DFT results

- CoCu₂Sr₂O₂S₂ (I4/mmm): r2SCAN+rVV10, without spin-orbit coupling, averaged at 300 K, over all directions average effective mass of holes 2.30 m_e
- Zn₂Zr₄O(311̄) (C2/m): r²SCAN (remark: on (31−1), next to Zr) r2SCAN H₂* dissociation barrier 0.06 eV, adsorption energy ΔE_ads of H₂ dissociated into neighboring fragments, calculated with r2SCAN -2.00 eV, H₂ dissociation TS energy (r2SCAN) -0.40 eV